r2SCAN+rVV10 gives Ta3Se in P42/nbc, tetragonal a calculated bandgap energy of 0.00 eV.
HSE predicts that ordered Hg0.75Cd0.25Se in Pmn21, orthorhombic has a calculated bandgap energy of 0.29 eV.